## Al4P3As (Amm2), neutral As vacancy, under -1% of biaxial strain in the (001) plane, 32-atom cell, from the pure elements
SevenNet-0 (machine-learned potential) results
defect formation enthalpy ΔH_f: 3.39 eV

## Nb2CAs MAX phase, neutral Nb vacancy, 32-atom cell, from the pure elements
DFT (PBEsol) results
defect formation enthalpy ΔH_f: 3.46 eV

## InAl2Sb3 (P3m1), neutral In-on-Sb antisite (next to 1 Al and 3 In), 24-atom cell, from the pure elements
DFT (PBEsol) results
remark: doubtful
defect formation enthalpy ΔH_f: 1.19 eV

## CdSiH6 (R-3), neutral Si vacancy, 32-atom cell, from the pure elements
DFT (PBE) results
remark: doubtful
defect formation enthalpy ΔH_f: 5.22 eV

## MgCu2ZrC2 (P4/mmm), neutral Cu vacancy, 24-atom cell, from the pure elements
MACE-MPA-0 (machine-learned potential) results
defect formation enthalpy ΔH_f: 1.43 eV

## Ti6CN5 (P2/m), neutral antisite C on the N sublattice (site 3 of 3), 24-atom cell, from the pure elements
MACE-MPA-0 (machine-learned potential) results
defect formation enthalpy ΔH_f: 1.70 eV

## GeSc2Se2Te2 (R3m), neutral Te vacancy (next to 3 Ge), 28-atom cell, from the pure elements
rVV10 results
defect formation enthalpy ΔH_f: 1.84 eV

## Pt2Si3 (P6_3/mmc), neutral antisite Pt on the Si sublattice (4-fold site), 30-atom cell, Pt-rich
DFT (PBEsol) results
defect formation enthalpy ΔH_f: -0.44 eV